Relaxed structures from a DFT study of the reaction O-H* + Ti(NEt2)4 → O-Ti(NEt2)3* + HNEt2 (first ligand exchange) on hydroxylated anatase TiO2(001), with 4.7 terminal OH per nm²

They can include metastable forms and reference structures, such as a clean host or a free molecule. Learned potentials proposed many of the starting structures, and made any amorphous part.

A slab (C12H41N3O78Ti37), relaxed in r2SCAN+rVV10 with the first 63 atoms held:
171
Lattice="11.3252 0 0 0 11.3252 0 0 0 32.5" pbc="T T F"
H 8.209 0.358 6
H 1.219 0.565 6.51
H 5.074 3.08 6.616
O 7.602 0.597 6.709
H 11.316 2.146 6.725
O 0.296 0.587 6.818
O 3.492 0.589 6.821
H 3.692 1.567 6.768
H 7.426 2.144 6.76
O 11.254 3.138 6.787
O 4.137 3.077 6.883
O 7.269 3.125 6.881
O 0.017 5.879 7.621
O 3.733 5.895 7.627
O 7.56 5.909 7.598
O 11.28 9.149 7.622
O 3.805 9.166 7.598
O 7.571 9.197 7.658
Ti 11.31 4.165 8.206
Ti 3.755 10.856 8.22
Ti 7.536 10.867 8.233
Ti 3.772 4.221 8.28
Ti 7.527 4.213 8.252
Ti 11.322 10.812 8.269
Ti -0.001 7.499 8.414
Ti 3.772 7.538 8.405
Ti 7.549 7.511 8.417
O 5.666 11.151 8.643
O 1.909 3.917 8.657
O 9.411 4.004 8.693
O 9.453 11.131 8.65
O 5.644 4.198 8.778
O 5.663 7.532 8.775
O 9.434 7.519 8.785
O 1.884 7.566 8.78
O 1.871 10.9 8.752
O 3.765 3.738 10.233
O 7.541 3.722 10.218
O 11.323 3.737 10.187
O 7.551 11.246 10.197
O 11.315 11.25 10.237
O 3.781 11.277 10.204
O 3.774 7.502 10.328
O 7.546 7.479 10.333
O 11.324 7.494 10.337
Ti 1.874 3.714 10.639
Ti 9.431 3.734 10.633
Ti 5.655 11.305 10.639
Ti 9.438 11.298 10.65
Ti 5.659 3.75 10.664
Ti 1.887 7.501 10.727
Ti 5.658 7.518 10.728
Ti 9.437 7.509 10.728
Ti 1.89 11.271 10.658
O 1.876 1.839 11.058
O 5.665 1.846 11.06
O 9.434 1.844 11.06
O 1.883 5.615 11.093
O 5.657 5.631 11.125
O 9.435 5.617 11.103
O 1.894 9.389 11.119
O 5.66 9.404 11.093
O 9.427 9.398 11.096
O 5.648 11.3 12.626
O 9.443 11.279 12.602
O 1.884 3.727 12.673
O 5.656 3.729 12.691
O 9.429 3.721 12.684
O 1.875 7.514 12.662
O 5.679 7.52 12.698
O 9.417 7.502 12.699
O 1.89 11.295 12.658
Ti 1.883 9.416 13.039
Ti 5.665 9.419 13.033
Ti 9.431 9.402 13.032
Ti 5.652 1.849 13.107
Ti 9.44 1.83 13.069
Ti 1.894 1.864 13.107
Ti 1.879 5.616 13.087
Ti 5.675 5.599 13.124
Ti 9.414 5.577 13.134
O 3.774 9.413 13.424
O 11.319 9.403 13.434
O 7.55 9.452 13.434
O 0.006 1.831 13.512
O 7.549 1.84 13.509
O 3.775 5.622 13.519
O 11.307 5.599 13.55
O 3.765 1.838 13.563
O 7.541 5.606 13.591
O 9.449 1.361 14.946
O 5.68 1.604 15.049
O 1.89 6.098 14.96
O 1.885 9.392 14.987
O 5.663 9.444 14.979
O 9.433 9.434 14.988
O 1.857 1.701 15.101
O 5.628 5.819 15.113
O 9.437 5.779 15.134
Ti 3.773 9.435 15.342
Ti 7.55 9.434 15.36
Ti 11.322 9.394 15.357
Ti 7.566 1.4 15.462
Ti 11.313 1.375 15.467
Ti 0.013 6.07 15.497
Ti 3.757 6.117 15.459
Ti 3.78 1.439 15.554
Ti 7.537 6.051 15.605
O 3.804 7.791 16.12
O 7.539 7.769 16.129
O 0.043 11.039 16.147
O 11.289 7.762 16.155
O 3.755 11.063 16.152
O 7.53 11.051 16.181
O 7.871 2.599 16.74
O 10.887 2.543 16.834
O 0.402 4.954 16.845
H 7.648 3.562 16.893
H 0.105 3.997 16.904
O 3.357 4.985 16.855
O 3.863 2.462 16.987
H 9.925 2.599 17.002
H 3.76 3.453 17.013
H 2.393 4.939 17.029
O 7.422 5.113 17.112
H 10.049 6.903 18.082
H 5.929 7.376 18.081
H 4.275 6.875 18.333
H 9.748 5.241 18.538
H 7.859 9.083 18.571
H 9.622 9.06 18.716
H 7.785 1.302 18.836
H 5.963 3.12 18.786
C 9.859 6.256 18.949
C 5.179 7.185 18.864
H 4.615 9.264 18.875
H 6.129 0.761 19.12
Ti 7.29 5.389 19.056
H 0.603 5.847 19.318
C 8.688 9.091 19.283
C 6.945 1.362 19.527
H 3.518 4.358 19.626
N 8.602 6.62 19.596
C 4.897 8.493 19.596
C 6.476 2.803 19.704
N 5.665 6.089 19.697
H 2.863 5.985 19.824
H 8.661 10.039 19.825
C 11.082 6.271 19.857
N 7.541 3.769 19.991
H 5.771 8.847 20.145
H 0.022 7.287 20.155
C 8.574 7.914 20.249
C 3.421 5.192 20.323
H 4.07 8.386 20.301
H 7.242 0.921 20.481
H 5.709 2.829 20.493
H 8.952 2.449 20.81
C 4.793 5.677 20.781
H 10.914 5.683 20.762
H 7.636 7.978 20.804
C 8.468 3.406 21.046
H 9.379 7.974 20.993
H 9.256 4.161 21.066
H 2.832 4.863 21.182
H 5.302 4.882 21.329
H 4.666 6.507 21.491
H 7.026 2.57 22.449
C 7.817 3.322 22.424
H 7.381 4.285 22.698
H 8.557 3.052 23.18

A slab (C12H41N3O78Ti37), relaxed in r2SCAN+rVV10 with the first 63 atoms held:
171
Lattice="11.3252 0 0 0 11.3252 0 0 0 32.5" pbc="T T F"
H 8.209 0.358 6
H 1.219 0.565 6.51
H 5.074 3.08 6.616
O 7.602 0.597 6.709
H 11.316 2.146 6.725
O 0.296 0.587 6.818
O 3.492 0.589 6.821
H 3.692 1.567 6.768
H 7.426 2.144 6.76
O 11.254 3.138 6.787
O 4.137 3.077 6.883
O 7.269 3.125 6.881
O 0.017 5.879 7.621
O 3.733 5.895 7.627
O 7.56 5.909 7.598
O 11.28 9.149 7.622
O 3.805 9.166 7.598
O 7.571 9.197 7.658
Ti 11.31 4.165 8.206
Ti 3.755 10.856 8.22
Ti 7.536 10.867 8.233
Ti 3.772 4.221 8.28
Ti 7.527 4.213 8.252
Ti 11.322 10.812 8.269
Ti -0.001 7.499 8.414
Ti 3.772 7.538 8.405
Ti 7.549 7.511 8.417
O 5.666 11.151 8.643
O 1.909 3.917 8.657
O 9.411 4.004 8.693
O 9.453 11.131 8.65
O 5.644 4.198 8.778
O 5.663 7.532 8.775
O 9.434 7.519 8.785
O 1.884 7.566 8.78
O 1.871 10.9 8.752
O 3.765 3.738 10.233
O 7.541 3.722 10.218
O 11.323 3.737 10.187
O 7.551 11.246 10.197
O 11.315 11.25 10.237
O 3.781 11.277 10.204
O 3.774 7.502 10.328
O 7.546 7.479 10.333
O 11.324 7.494 10.337
Ti 1.874 3.714 10.639
Ti 9.431 3.734 10.633
Ti 5.655 11.305 10.639
Ti 9.438 11.298 10.65
Ti 5.659 3.75 10.664
Ti 1.887 7.501 10.727
Ti 5.658 7.518 10.728
Ti 9.437 7.509 10.728
Ti 1.89 11.271 10.658
O 1.876 1.839 11.058
O 5.665 1.846 11.06
O 9.434 1.844 11.06
O 1.883 5.615 11.093
O 5.657 5.631 11.125
O 9.435 5.617 11.103
O 1.894 9.389 11.119
O 5.66 9.404 11.093
O 9.427 9.398 11.096
O 5.65 11.301 12.627
O 9.443 11.279 12.6
O 1.885 3.727 12.673
O 5.656 3.729 12.69
O 9.427 3.721 12.685
O 1.873 7.514 12.664
O 5.681 7.52 12.698
O 9.416 7.503 12.7
O 1.891 11.295 12.658
Ti 1.883 9.416 13.039
Ti 5.666 9.419 13.032
Ti 9.432 9.401 13.032
Ti 5.654 1.849 13.106
Ti 9.443 1.829 13.067
Ti 1.897 1.863 13.107
Ti 1.876 5.615 13.088
Ti 5.675 5.598 13.125
Ti 9.411 5.577 13.136
O 3.775 9.413 13.423
O 11.319 9.406 13.433
O 7.551 9.455 13.436
O 0.008 1.834 13.51
O 7.551 1.84 13.507
O 3.775 5.625 13.518
O 11.303 5.599 13.55
O 3.767 1.836 13.562
O 7.539 5.607 13.594
O 9.451 1.35 14.941
O 1.886 6.085 14.961
O 1.887 9.397 14.986
O 5.664 9.441 14.979
O 9.435 9.432 14.989
O 5.683 1.613 15.051
O 1.859 1.702 15.099
O 5.626 5.813 15.116
O 9.433 5.776 15.137
Ti 3.775 9.434 15.34
Ti 7.551 9.435 15.361
Ti 11.324 9.397 15.355
Ti 7.569 1.403 15.457
Ti 11.314 1.377 15.464
Ti 0.009 6.069 15.5
Ti 3.754 6.113 15.457
Ti 3.782 1.439 15.554
Ti 7.533 6.049 15.612
O 3.8 7.788 16.113
O 7.538 7.767 16.128
O 11.3 7.762 16.147
O 0.046 11.04 16.149
O 3.76 11.063 16.151
O 7.528 11.054 16.178
O 7.895 2.616 16.719
O 10.88 2.551 16.821
H 7.656 3.573 16.886
H 0.099 4.006 16.913
O 0.392 4.965 16.859
O 3.352 4.98 16.856
O 3.862 2.46 16.99
H 9.917 2.611 16.982
H 3.75 3.451 17.012
H 2.388 4.94 17.03
O 7.413 5.116 17.125
H 9.79 7.028 17.921
H 5.871 7.391 18.092
H 4.225 6.852 18.319
H 9.786 5.386 18.529
H 7.582 9.101 18.604
H 5.899 3.29 18.653
H 9.343 9.196 18.727
H 5.889 0.931 18.798
H 7.608 1.338 18.796
C 9.765 6.438 18.847
C 5.114 7.181 18.863
H 4.508 9.249 18.876
Ti 7.234 5.375 19.068
H 0.567 6.388 19.061
C 8.418 9.149 19.306
C 6.683 1.425 19.363
C 6.308 2.888 19.592
H 3.459 4.371 19.609
N 8.51 6.669 19.562
C 11.033 6.725 19.641
C 4.787 8.478 19.598
N 5.61 6.091 19.699
H 2.798 5.992 19.833
H 11.154 7.794 19.828
H 8.333 10.078 19.872
N 7.404 3.756 20.04
C 8.401 7.944 20.245
H 5.636 8.848 20.174
H 6.797 0.894 20.311
H 5.481 2.928 20.318
C 3.362 5.194 20.319
H 3.943 8.346 20.278
H 11.035 6.208 20.602
C 4.734 5.678 20.78
H 7.471 7.929 20.815
H 9.983 4.201 20.918
H 9.214 8.044 20.977
H 8.453 2.261 21.056
C 8.066 3.273 21.233
H 2.776 4.85 21.174
H 5.242 4.882 21.33
H 4.607 6.507 21.49
C 9.208 4.159 21.686
H 8.87 5.178 21.878
H 7.321 3.174 22.041
H 9.654 3.758 22.598

A slab (C12H41N3O78Ti37), relaxed in r2SCAN+rVV10 with the first 63 atoms held:
171
Lattice="11.3252 0 0 0 11.3252 0 0 0 32.5" pbc="T T F"
H 8.209 0.358 6
H 1.219 0.565 6.51
H 5.074 3.08 6.616
O 7.602 0.597 6.709
H 11.316 2.146 6.725
O 0.296 0.587 6.818
O 3.492 0.589 6.821
H 3.692 1.567 6.768
H 7.426 2.144 6.76
O 11.254 3.138 6.788
O 4.137 3.077 6.883
O 7.269 3.125 6.881
O 0.017 5.879 7.621
O 3.733 5.895 7.627
O 7.56 5.909 7.598
O 11.28 9.149 7.622
O 3.805 9.166 7.598
O 7.571 9.197 7.658
Ti 11.31 4.165 8.206
Ti 3.755 10.856 8.22
Ti 7.536 10.867 8.233
Ti 3.772 4.221 8.28
Ti 7.527 4.213 8.252
Ti 11.322 10.812 8.269
Ti -0.001 7.499 8.414
Ti 3.772 7.538 8.405
Ti 7.549 7.511 8.417
O 9.453 11.131 8.65
O 5.666 11.151 8.643
O 1.91 3.917 8.657
O 9.411 4.004 8.693
O 5.644 4.198 8.778
O 5.663 7.532 8.775
O 9.434 7.519 8.785
O 1.884 7.566 8.78
O 1.871 10.9 8.752
O 3.765 3.738 10.233
O 7.541 3.722 10.218
O 11.323 3.737 10.187
O 7.551 11.246 10.197
O 11.315 11.25 10.237
O 3.781 11.277 10.204
O 3.774 7.502 10.328
O 7.546 7.479 10.333
O 11.324 7.494 10.337
Ti 1.874 3.714 10.639
Ti 9.431 3.734 10.633
Ti 5.655 11.305 10.639
Ti 9.438 11.298 10.65
Ti 5.659 3.75 10.664
Ti 1.887 7.501 10.727
Ti 5.658 7.518 10.728
Ti 9.437 7.51 10.728
Ti 1.89 11.271 10.658
O 1.876 1.839 11.058
O 5.665 1.846 11.06
O 9.434 1.844 11.06
O 1.883 5.615 11.093
O 5.657 5.632 11.125
O 9.435 5.617 11.103
O 1.894 9.389 11.119
O 5.66 9.404 11.093
O 9.427 9.398 11.096
O 5.647 11.3 12.627
O 9.442 11.279 12.602
O 1.884 3.727 12.673
O 5.656 3.729 12.691
O 9.428 3.721 12.684
O 1.873 7.514 12.661
O 5.68 7.52 12.699
O 9.417 7.502 12.7
O 1.89 11.295 12.658
Ti 1.882 9.416 13.039
Ti 5.663 9.419 13.033
Ti 9.43 9.401 13.033
Ti 5.652 1.849 13.107
Ti 9.439 1.829 13.07
Ti 1.895 1.864 13.107
Ti 1.878 5.617 13.086
Ti 5.675 5.598 13.126
Ti 9.413 5.577 13.135
O 3.773 9.41 13.424
O 11.318 9.403 13.434
O 7.55 9.451 13.435
O 0.006 1.831 13.511
O 7.549 1.838 13.509
O 3.775 5.622 13.52
O 11.307 5.596 13.55
O 3.765 1.835 13.562
O 7.541 5.605 13.593
O 9.448 1.367 14.947
O 1.889 6.104 14.958
O 1.885 9.396 14.987
O 5.662 9.447 14.979
O 9.433 9.437 14.989
O 5.679 1.617 15.051
O 1.857 1.705 15.101
O 5.627 5.819 15.115
O 9.438 5.781 15.134
Ti 3.773 9.436 15.342
Ti 7.549 9.437 15.36
Ti 11.322 9.397 15.356
Ti 7.565 1.406 15.464
Ti 11.313 1.38 15.466
Ti 0.013 6.073 15.497
Ti 3.755 6.119 15.46
Ti 3.78 1.442 15.556
Ti 7.536 6.052 15.607
O 3.805 7.793 16.122
O 7.537 7.771 16.127
O 0.043 11.044 16.146
O 11.291 7.766 16.154
O 3.756 11.066 16.15
O 7.528 11.056 16.18
O 7.872 2.605 16.742
O 10.887 2.551 16.831
O 0.405 4.959 16.845
H 7.649 3.568 16.898
H 0.106 4.002 16.906
O 3.349 4.984 16.851
O 3.861 2.463 16.991
H 9.926 2.607 17.001
H 3.756 3.454 17.016
H 2.384 4.938 17.023
O 7.425 5.116 17.116
H 10.011 6.939 18.032
H 5.89 7.363 18.071
H 4.247 6.834 18.342
H 9.76 5.285 18.544
H 7.804 9.113 18.528
H 9.568 9.101 18.639
H 6.022 3.108 18.827
H 7.891 1.345 18.869
C 9.852 6.315 18.92
C 5.151 7.165 18.862
H 4.542 9.231 18.865
Ti 7.3 5.411 19.058
H 6.26 0.752 19.19
C 8.645 9.137 19.223
H 0.611 5.974 19.263
C 7.062 1.385 19.575
H 3.593 4.264 19.636
N 8.596 6.669 19.576
C 4.852 8.473 19.588
C 6.552 2.812 19.744
N 5.664 6.084 19.699
H 2.864 5.862 19.809
C 11.088 6.389 19.806
H 8.623 10.091 19.752
N 7.59 3.811 20.014
H 0.005 7.42 20.07
H 5.726 8.849 20.121
C 8.555 7.973 20.208
C 3.454 5.102 20.322
H 4.038 8.354 20.306
H 7.391 0.967 20.528
H 5.791 2.823 20.539
H 10.954 5.823 20.73
C 4.8 5.652 20.783
H 7.622 8.035 20.77
H 9.038 2.545 20.859
H 9.367 8.054 20.944
C 8.524 3.491 21.077
H 9.29 4.269 21.086
H 2.876 4.757 21.182
H 5.338 4.886 21.346
H 4.634 6.486 21.479
H 7.11 2.631 22.495
C 7.873 3.411 22.455
H 7.402 4.363 22.709
H 8.621 3.184 23.217

A slab (C12H41N3O78Ti37), relaxed in r2SCAN+rVV10 with the first 63 atoms held:
171
Lattice="11.3252 0 0 0 11.3252 0 0 0 32.5" pbc="T T F"
H 8.209 0.358 6
H 1.219 0.565 6.51
H 5.074 3.08 6.616
O 7.602 0.597 6.709
H 11.316 2.146 6.725
O 0.296 0.587 6.818
O 3.492 0.589 6.821
H 3.692 1.567 6.768
H 7.426 2.144 6.76
O 11.254 3.138 6.787
O 4.137 3.077 6.883
O 7.269 3.125 6.881
O 0.017 5.879 7.621
O 3.733 5.895 7.627
O 7.56 5.909 7.598
O 11.28 9.149 7.622
O 3.805 9.166 7.598
O 7.571 9.197 7.658
Ti 11.31 4.165 8.206
Ti 3.755 10.856 8.22
Ti 7.536 10.867 8.233
Ti 3.772 4.221 8.28
Ti 7.527 4.213 8.252
Ti 11.322 10.812 8.269
Ti -0.001 7.499 8.414
Ti 3.772 7.538 8.405
Ti 7.549 7.511 8.417
O 5.666 11.151 8.643
O 1.909 3.917 8.657
O 9.411 4.004 8.693
O 9.453 11.131 8.65
O 5.644 4.198 8.778
O 5.663 7.532 8.775
O 9.434 7.519 8.785
O 1.884 7.566 8.78
O 1.871 10.9 8.752
O 3.765 3.738 10.233
O 7.541 3.722 10.218
O 11.323 3.737 10.187
O 7.551 11.246 10.197
O 11.315 11.25 10.237
O 3.781 11.277 10.204
O 3.774 7.502 10.328
O 7.546 7.479 10.333
O 11.324 7.494 10.337
Ti 1.874 3.714 10.639
Ti 9.431 3.734 10.633
Ti 5.655 11.305 10.639
Ti 9.438 11.298 10.65
Ti 5.659 3.75 10.664
Ti 1.887 7.501 10.727
Ti 5.658 7.518 10.728
Ti 9.437 7.509 10.728
Ti 1.89 11.271 10.658
O 1.876 1.839 11.058
O 5.665 1.846 11.06
O 9.434 1.844 11.06
O 1.883 5.615 11.093
O 5.657 5.631 11.125
O 9.435 5.617 11.103
O 1.894 9.389 11.119
O 5.66 9.404 11.093
O 9.427 9.398 11.096
O 5.65 11.283 12.592
O 9.458 11.298 12.643
O 1.868 3.725 12.674
O 5.671 3.724 12.694
O 9.429 3.727 12.68
O 1.895 7.511 12.668
O 5.658 7.518 12.701
O 9.417 7.508 12.686
O 1.866 11.293 12.659
Ti 1.881 9.414 13.041
Ti 5.656 9.408 13.031
Ti 9.434 9.416 13.03
Ti 5.656 1.823 13.067
Ti 1.86 1.86 13.113
Ti 9.463 1.867 13.109
Ti 1.884 5.612 13.092
Ti 5.669 5.586 13.126
Ti 9.419 5.601 13.122
O 3.768 9.432 13.438
O 7.545 9.433 13.422
O 11.321 9.366 13.43
O 7.562 1.825 13.506
O 3.762 1.857 13.512
O 3.778 5.621 13.533
O 11.316 5.609 13.535
O 11.317 1.841 13.569
O 7.534 5.627 13.581
O 5.666 1.327 14.923
O 1.891 6.036 14.986
O 1.88 9.378 14.995
O 9.433 9.392 14.977
O 5.659 9.454 14.98
O 1.894 1.666 15.089
O 9.421 1.693 15.117
O 5.629 5.767 15.131
O 9.444 5.851 15.071
Ti 7.543 9.409 15.343
Ti 7.533 1.39 15.439
Ti 3.769 9.428 15.357
Ti 11.315 9.351 15.352
Ti 3.79 1.409 15.46
Ti 0.002 6.038 15.491
Ti 3.767 6.096 15.482
Ti 0.002 1.398 15.605
Ti 7.55 6.061 15.575
O 3.822 7.769 16.122
O 7.525 7.777 16.137
O 11.317 11.012 16.131
O 7.594 11.05 16.141
O 11.299 7.731 16.168
O 3.742 11.062 16.15
O 7.051 2.59 16.746
O 4.191 2.572 16.763
O 0.251 4.857 16.801
H 6.076 2.639 16.874
H 3.872 3.521 16.871
O 3.358 4.971 16.904
H 0.096 3.89 16.975
H 7.498 4.096 17.036
O 7.62 5.084 17.039
H 2.395 4.918 17.051
O 0.067 2.266 17.154
H 1.932 9.65 17.756
H 8.368 0.995 18.026
H 8.942 10.164 18.3
H 3.504 9.884 18.528
H 10.661 9.903 18.489
C 2.465 9.606 18.708
H 3.806 0.788 18.898
C 8.758 1.208 19.023
Ti 0.127 1.527 18.972
H 2.936 2.286 18.971
H 9.039 2.272 19.021
H 1.566 3.95 18.962
C 9.776 10.299 19.001
H 2.447 8.574 19.064
N 9.959 0.401 19.237
H 10.958 5.593 19.184
N 1.756 0.612 19.319
C 3.024 1.315 19.461
H 1.227 6.245 19.573
C 1.803 10.534 19.72
H 6.834 1.715 19.837
C 1.053 4.126 19.914
C 0.462 5.533 19.89
H 0.787 10.187 19.907
H 7.205 11.32 19.926
C 7.631 0.994 20.028
H 9.443 8.42 20.008
N 0.066 3.067 20.088
C 9.53 9.478 20.264
H 1.833 4.073 20.688
H 2.319 10.448 20.686
H 8.616 9.787 20.77
C 3.47 1.524 20.906
H 4.355 2.164 20.932
H 0.11 5.839 20.877
H 10.354 9.595 20.971
H 7.975 1.116 21.057
H 9.91 4.159 21.113
H 9.777 2.411 21.208
C 10.493 3.234 21.221
H 3.73 0.587 21.4
H 2.678 2.006 21.481
C 11.21 3.234 22.568
H 0.441 2.305 22.703
H 0.585 4.067 22.655
H 10.486 3.324 23.381
